According to ωB97X-D3(BJ), gaseous MgCp(tBu)⁺ (doublet, cation of: (tert-butyl)(cyclopentadienyl)magnesium) has a Hirshfeld partial charge on magnesium of 0.61 e, a Hirshfeld charge on the Cp ligand of -0.06 e, a Hirshfeld (stockholder) charge of the tertiary butyl group of 0.45 e, a Hirshfeld spin density on Mg of 0.10, a sum of Hirshfeld atomic spin populations over the Cp ligand of 0.01 and a Hirshfeld spin population on the tert-butyl ligand of 0.89.